Simulation summary

| formula | symmetry | system | functional | remark | result |
|---|---|---|---|---|---|
| Ge₂Te₃ | No. 166 | (11-20) slab, 8.1 Å film | DFT (LDA) | - | average DOS within approximately ±0.2 eV of the Fermi level 0.308 states/eV per atom |
| Pt3Ni5 | P4/mmm | - | MEAM (force field) | - | C44 99.36 GPa; Poisson's ratio (Voigt–Reuss–Hill average) 0.355; aggregate compressional wave velocity V_P 4.599 km s⁻¹; polycrystalline shear wave velocity 2.181 km s⁻¹; Θ_D (elastic) 313.6 K |
| Hf₆MnVN₂ | No. 38 | - | DFT (r2SCAN) | - | heat of formation -0.81 eV atom⁻¹ |
| Ba₂CrNbO₆ | No. 225 | - | MACE-MPA-0 (machine-learned potential) | not the ground state | V/N 13.7 Å^3/atom |
| Ta₅WMo₆ | No. 71 | (001) slab, 6.8 Å film | hybrid DFT (HSE06) | - | calculated electronic band gap 0.00 eV |
| TiMnCu₄Ga₂ | No. 123 | Ag-on-Ti substitution (Ag(Ti)), 1 in 4 | r2SCAN+rVV10 | - | substitutional energy 1.55 eV |
| ordered Si₀.₅Ge₂.₅N₄ | No. 6 | neutral missing Ge atom (v(Ge)) (site 3 of 5), 28-atom cell | HSEsol | - | calculated HOMO-LUMO gap 1.337 eV; total spin magnetic moment of the cell 4 μB; highest spin magnetic moment among all atomic sites 0.625 μB |
| TiSnS3Se | Imm2 | Te substituting for Se, 1 in 6 | r2SCAN+SOC | - | average DOS within approximately ±0.4 eV of the Fermi level 0.159 states/eV per atom |
| Ti₃Ta₃V₂C₄ | No. 156 | Mo-on-Ta substitution (Mo(Ta)) (site 2 of 3), 1 in 12 | DFT (PBEsol) | - | substitutional energy 1.15 eV |
| VO₂ | No. 87 | (100) slab, 5.0 Å film | SOGGA | - | average DOS within approximately ±0.2 eV of the Fermi level 0.537 states/eV per atom; spin polarization ratio near the Fermi energy 98.33 %; highest spin magnetic moment among all atomic sites 1.388 μB |
| AsP | - | neutral As vacancy in a sheet, 32-atom cell, P-rich | r2SCAN+SOC | doubtful: it includes the strain energy of another functional's geometry | defect formation enthalpy ΔH_f 3.11 eV |
| Fe₅Al₄Si | No. 123 | neutral missing Si atom (v(Si)), 40-atom cell | DFT (PBEsol) | doubtful | average DOS within approximately ±0.4 eV of the Fermi level 1.079 states/eV per atom; spin polarization ratio near the Fermi energy -55.99 %; total spin magnetic moment of the cell 14.34 μB; highest spin magnetic moment among all atomic sites 0.854 μB |